Task: estimate the r²SCAN result for a Ni_{Ir}^0 center in YScIrNi (space group F-43m) (cell size N_atoms = 32).
Answer: average DOS within approximately ±0.4 eV of the Fermi level 0.569 states/eV per atom

Q: What does HSE give for Cu substituting for Mn (15-fold site) in Mn5Si3 (space group P63/mcm) (1 in 20)?
A: The average DOS within approximately ±0.4 eV of the Fermi level is 0.326 states/eV per atom, the spin polarisation near the Fermi level is -38.68 % and the highest spin magnetic moment among all atomic sites is 3.796 μB.

Q: What does GGA-PBEsol give for Pu2Ir (space group P31m)?
A: The average DOS within approximately ±0.4 eV of the Fermi level is 3.250 states/eV per atom, the spin polarisation near the Fermi level is 80.97 % and the highest spin magnetic moment among all atomic sites is 5.077 μB.

Task: estimate the r²SCAN-L result for a B_{N} center in ordered Ti2Sn0.5Si0.5N (space group P-6m2) (site fraction 1/8).
Answer: average DOS within approximately ±0.4 eV of the Fermi level 0.556 states/eV per atom

Q: What does LDA give for a Br_{B} center in AlB2-type VB2 (site fraction 1/16)?
A: The average DOS within approximately ±0.4 eV of the Fermi level is 0.491 states/eV per atom.

Task: estimate the SOGGA result for a Mn_{Sc} center in ScCuZnAl (space group F-43m) (site fraction 1/8).
Answer: average DOS within approximately ±0.4 eV of the Fermi level 0.316 states/eV per atom, spin polarisation near the Fermi level 3.59 %, cell spin magnetic moment 4.306 μB and highest spin magnetic moment among all atomic sites 3.524 μB

Task: estimate the r²SCAN+rVV10 result for a Fe_{Mo} center in Mo2ReSnS8 (space group Imm2) (site fraction 1/4).
Answer: average DOS within approximately ±0.4 eV of the Fermi level 0.224 states/eV per atom

Q: What does r²SCAN give for a V_{Sc}^0 center (14-fold site) in Sc6NiGa2 (space group P-62m) (cell size N_atoms = 27) (remark: doubtful)?
A: The average DOS within approximately ±0.4 eV of the Fermi level is 0.832 states/eV per atom, the spin polarisation near the Fermi level is 28.26 % and the cell spin magnetic moment is 5.375 μB.

Task: estimate the r²SCAN+D3(BJ)-ATM+SOC result for Ti2NbIn (space group P4/mmm).
Answer: average DOS within approximately ±0.4 eV of the Fermi level 1.005 states/eV per atom

Task: estimate the r²SCAN result for a neutral Ga vacancy (site 1 of 3) in Ca2Cu3ZnGa4 (space group P-4m2) (30-atom cell).
Answer: average DOS within approximately ±0.4 eV of the Fermi level 0.410 states/eV per atom

Q: What does r²SCAN+rVV10 give for a N_{i}^0 center in Ca2Ni3CuSi2 (space group P3m1) (cell size N_atoms = 32)?
A: The average DOS within approximately ±0.4 eV of the Fermi level is 0.459 states/eV per atom.

Task: estimate the r²SCAN result for a neutral Al-on-Ag antisite in LaAg2Al3 (space group P6/mmm) (36-atom cell).
Answer: average DOS within approximately ±0.4 eV of the Fermi level 0.325 states/eV per atom

Q: What does HISS give for Ta substituting for Zr (site 2 of 2) in ScHfZr2 (space group Pnma) (1 in 16)?
A: The average DOS within approximately ±0.4 eV of the Fermi level is 0.560 states/eV per atom.

Task: estimate the WC result for Mg substituting for Cu in theta-Al2Cu (space group I4/mcm) (25% Mg).
Answer: average DOS within approximately ±0.4 eV of the Fermi level 0.313 states/eV per atom

Task: estimate the AM05 result for Co5Cu2Al7 (space group P4/mmm).
Answer: average DOS within approximately ±0.4 eV of the Fermi level 0.423 states/eV per atom

Q: What does GGA-PBEsol give for Ba3Ru2O7 (space group I4/mmm)?
A: The average DOS within approximately ±0.4 eV of the Fermi level is 0.626 states/eV per atom, the spin polarisation near the Fermi level is -3.36 % and the highest spin magnetic moment among all atomic sites is 0.465 μB.